| Crystal | Case | Theory | Remark | Result |
|---|---|---|---|---|
| W(110) with a (2×1) array of threefold-coordinated O adatoms at a coverage of 0.5 ML | reaction BuSH → SBu* + H* (by S-H scission, with the H going to the surface's O; BuSH = butanethiol), 1.13 nm² surface unit cell | r2SCAN+rVV10 | this method missed its lab check on barriers | ETS − EIS, with the adsorbed state as initial state (IS) 0.40 eV; ETS − E(separated reactants) -1.00 eV |
| B2 CuZn | r2SCAN-relaxed structure | HSE06 + Boltzmann transport with a constant mean free path | the same calculation in r2SCAN missed its lab check | apparent charge-carrier density from the modulus of the mean Hall constant at 295 K 14.0 ×10²² cm⁻³; μ_Hall/ℓ (T = 295 K, MFP ℓ in nm) 0.625 cm²/(V s) |